We ran r2SCAN+rVV10 on a H adatom on Cu(110) and found that its distance to the nearest Cu atom (at the easiest hop's saddle) is 1.67 Å, its height above the clean surface's outermost atom (at the easiest hop's saddle) is 0.43 Å, its Bader charge (at the easiest hop's saddle) is -0.27 e and its magnitude of its Hirshfeld spin moment (at the easiest hop's saddle) is 0.00 μB.